DFT results

When a C atom (in C4H13MoN2; bonded to 3 H and N; 1.8 Å above the adsorbate-free surface's top heavy atom; one of 2 alike) of the adsorbed product of the step O-Mo(NMe2)3* → O-MoH(NMe2)2* + MeN=CH2 (earlier: Mo(NMe2)4 binds at O-H and loses NMe2 as HNMe2) on α-cristobalite SiO2(101) with 4.9 single silanols per nm² (coverage 0.61 per nm²) is calculated with HSE06 ΔSCF on r²SCAN+rVV10 geometries (remark: not checked against measurements; not fully relaxed in its magnetic state; the product may have lower forms), the core-level C 1s binding-energy shift (relative to C bonded to 3 H and N in gaseous Mo(NMe2)4) is 0.21 eV.